r²SCAN+D3(BJ) predicts that SnSSe (space group P-3m1) (-2.4% biaxial strain in the (0001) plane) has a frequency of the lowest Γ-point optical mode (negative values denote imaginary frequencies) of 23.39 cm⁻¹ and an orientationally averaged electronic relative permittivity ε_r,∞ of 7.744.

DFT (PBEsol) gives InGaAlP3 (indium gallium aluminum phosphide) (space group P63mc) a frequency of the lowest Γ-point optical mode (negative values denote imaginary frequencies) of 37.97 cm⁻¹.

DFT (PBEsol) predicts that AsCl2CsSr2 (space group P-6m2) (shear strain of +1.5% between the [0001] and [1-100] directions) has a frequency of the lowest Γ-point optical mode (negative values denote imaginary frequencies) of 33.47 cm⁻¹.

DFT (PBEsol) gives wurtzite TeZn a frequency of the lowest Γ-point optical mode (negative values denote imaginary frequencies) of 39.10 cm⁻¹.

DFT (PBEsol) predicts that hcp Mg (space group P63/mmc) (-1% biaxial strain in the (0001) plane) has a frequency of the lowest Γ-point optical mode (negative values denote imaginary frequencies) of 129.5 cm⁻¹.

DFT (PBEsol) gives HfTi2O6 (space group C2) a frequency of the lowest Γ-point optical mode (negative values denote imaginary frequencies) of 52.47 cm⁻¹, an orientationally averaged electronic relative permittivity ε_r,∞ of 3.273 and a polarization-averaged long-wavelength refractive index of 1.809.

DFT (PBE) gives PbCdTe2 (lead cadmium telluride) (space group P-4m2) a frequency of the lowest Γ-point optical mode (negative values denote imaginary frequencies) of 23.32 cm⁻¹.

PET-OMat-S (machine-learned potential) gives GeNiPt3Si3 (space group Pm) a frequency of the lowest Γ-point optical mode (negative values denote imaginary frequencies) of 34.34 cm⁻¹.